Compound & Symmetry & System & Method & Result \\
\hline
BaZnOS & P3m1 & N incorporated on the O sublattice, sublattice concentration 1/9 & DFT (PBEsol) & substitution energy 5.2 eV \\
MgCe & Pm-3m & neutral Mg vacancy, 32-atom supercell & DFT (PBEsol) & mean radial displacement of the defect's first coordination shell (positive outward) -0.280 Å; largest displacement of a host atom 0.280 Å \\